formula	case	theory	average DOS within approximately ±0.2 eV of the Fermi level [states/eV per atom]
B2 MgRh	(1 1 0) facet, 8.7 Å thick layer	PW91	0.868